First-principles data

We ran r2SCAN on La2RuC (R-3m) and found that its volume is 21.8 Å³/atom.